- Pu4SO3F4 (I-42m, no. 121): SevenNet-l3i5 (machine-learned potential) (remark: doubtful: the cell and its end members may not have kept one structure) enthalpy of mixing ΔH_mix from the P4/nmm end members PuOF and PuSF 70.81 meV atom⁻¹